Computed values

When the reaction PH3 → PH2* + H* (with the H going to the surface's O, opening one of the surface's Si-O bonds) on dried a-SiO$_2$ substrate with strained Si exposed at the surface and free OH at 1.4 groups/nm² (1.45 nm² surface unit cell, gas-phase pressure of 10 Pa) is calculated with transition-state theory on HSE06-D3(BJ)//r2SCAN+rVV10 (remark: r2SCAN+rVV10 missed its lab check on sticking probabilities; one patch of a glass that a learned potential made; the slab has a lower form), the Arrhenius activation energy of the reaction from the adsorbed state (250 °C) is 0.96 eV, the log10 of the rate constant of the reaction from the adsorbed state in s⁻¹ (250 °C) is 3.1, the log10 of the reverse rate constant in s⁻¹ (250 °C) is -2.4 and the log10 of the forward rate per site in s⁻¹, ignoring the reverse reaction (250 °C) is -2.3.
When the reaction O-H* + HfCpCl3 → O-Hf(C5H5)Cl2* + HCl (HfCpCl3 = trichloro(cyclopentadienyl)hafnium) at a full inhibitor layer of (dimethylamino)trimethylsilane (bound by SiMe3(NMe2) + H* → SiC3H9* + C2H7N; 2.5 per nm²), less one molecule per cell, on amorphous HfO$_2$ surface with an OH density of 6.7 nm⁻² (1.19 nm² surface unit cell, gas-phase pressure of 10 Pa) is calculated with transition-state theory on ωB97M-V//r2SCAN+rVV10 (remark: not checked against measurements; one patch of a glass that a learned potential made; with estimated vibrations), the Arrhenius activation energy of the reaction from the adsorbed state (250 °C) is 1.47 eV, the log10 of the rate constant of the reaction from the adsorbed state in s⁻¹ (250 °C) is -0.1, the log10 of the reverse rate constant in s⁻¹ (250 °C) is 10.2 and the log10 of the reaction probability per collision (250 °C) is -5.0.
We ran transition-state theory on rev-vdW-DF2//r2SCAN+rVV10 on the reaction Mo(PhEt)2 → C16H19Mo* + H* (by C-H scission; Mo(PhEt)2 = bis(ethylbenzene)molybdenum) on Mo (110), bare (1.12 nm² surface unit cell, gas-phase pressure of 10 Pa) (remark: this method missed its lab check on sticking probabilities; a lower path may exist; crowded by its periodic images; the adsorbed molecule has a nearly broken bond) and found that its Arrhenius activation energy of the reaction from the adsorbed state (250 °C) is 0.41 eV and its log10 of the rate constant of the reaction from the adsorbed state in s⁻¹ (250 °C) is 10.1.
When the reaction HfCl4 → HfCl3* + Cl* at a full inhibitor layer of benzotriazole (bound by benzotriazole → C6H5N3*; 1.9 per nm²), less one molecule per cell, on bare Ru(0001) (1.57 nm² cell, gas at 10 Pa) is calculated with transition-state theory on rev-vdW-DF2//r2SCAN+rVV10 (remark: not checked against measurements; with estimated vibrations), the Arrhenius activation energy of the reaction from the adsorbed state (250 °C) is 0.10 eV, the log10 of the rate constant of the reaction from the adsorbed state in s⁻¹ (250 °C) is 12.1, the log10 of the reverse rate constant in s⁻¹ (250 °C) is 12.2 and the log10 of the forward rate per site in s⁻¹, ignoring the reverse reaction (250 °C) is 4.1.
When the reaction Hf(NMe2)4 → C8H23HfN4* + H* (by C-H scission; Hf(NMe2)4 = tetrakis(dimethylamido)hafnium) at a full inhibitor layer of butanal (bound by butanal → C4H7O* + ½ H2; 4.0 per nm²), less one molecule per cell, on W (110), bare (1.48 nm² surface unit cell, gas-phase pressure of 10 Pa) is calculated with transition-state theory on r2SCAN+rVV10 (remark: not checked against measurements; with estimated vibrations), the Arrhenius activation energy of the reaction from the adsorbed state (250 °C) is 0.53 eV, the log10 of the prefactor of the reaction from the adsorbed state in s⁻¹ (250 °C) is 8.5, the log10 of the rate constant of the reaction from the adsorbed state in s⁻¹ (250 °C) is 3.4, the log10 of the reverse rate constant in s⁻¹ (250 °C) is 3.0 and the log10 of the reaction probability per collision (250 °C) is -5.4.
When the reaction MoCl5 → MoCl4* + Cl* at a full inhibitor layer of acetylacetone (enol) (bound by Hacac → C5H7O2* + ½ H2; 2.7 per nm²), less one molecule per cell, on Cu (111), bare (1.48 nm² surface unit cell, gas-phase pressure of 10 Pa) is calculated with transition-state theory on rev-vdW-DF2//r2SCAN+rVV10 (remark: not checked against measurements; an unconfirmed saddle; with estimated vibrations), the Arrhenius activation energy of the reaction from the adsorbed state (400 °C) is 0.36 eV, the log10 of the rate constant of the reaction from the adsorbed state in s⁻¹ (400 °C) is 10.5, the log10 of the reverse rate constant in s⁻¹ (400 °C) is 10.4 and the log10 of the forward rate per site in s⁻¹, ignoring the reverse reaction (400 °C) is 4.1.
When the reaction C5H7O2* + H2O → Hacac + OH* at a full inhibitor layer of acetylacetone (enol) (bound by Hacac + OH* → C5H7O2* + H2O; 2.8 per nm²) on w-CoO(0001) with a bridging OH density of 5.7 × 10¹⁴ cm⁻² (Co native oxide model) (1.40 nm² surface unit cell, gas-phase pressure of 10 Pa) is calculated with transition-state theory on r2SCAN+rVV10 (remark: this method missed its lab check on layers' densities and losses; a higher saddle may lie on the way; a lower path may exist; includes a rearrangement of the surface; the saddle may be that of another motion), the Arrhenius activation energy of the reaction from the adsorbed state (250 °C) is 1.62 eV, the log10 of the prefactor of the reaction from the adsorbed state in s⁻¹ (250 °C) is 13.8 and the log10 of the rate constant of the reaction from the adsorbed state in s⁻¹ (250 °C) is -1.9.
When the reaction N-H* + HfCl4 → N-HfCl3* + HCl at a full inhibitor layer of butylamine (bound by BuNH2 → C4H11N*; 1.7 per nm²), less one molecule per cell, on amorphous Si3N4 with 4.3 NH2 and 4.3 NH per nm² (1.16 nm² cell, gas at 10 Pa) is calculated with transition-state theory on r2SCAN+rVV10 (remark: not checked against measurements; from a constrained structure, not a true saddle; its edge-sharing tetrahedra may be unusually reactive; one patch of a glass that a learned potential made; the products lie above the transition state; the slab has a lower form; with estimated vibrations), the Arrhenius activation energy of the reaction from the adsorbed state (250 °C) is 1.02 eV, the log10 of the prefactor of the reaction from the adsorbed state in s⁻¹ (250 °C) is 13.1, the log10 of the rate constant of the reaction from the adsorbed state in s⁻¹ (250 °C) is 3.3 and the log10 of the reaction probability per collision (250 °C) is 0.0.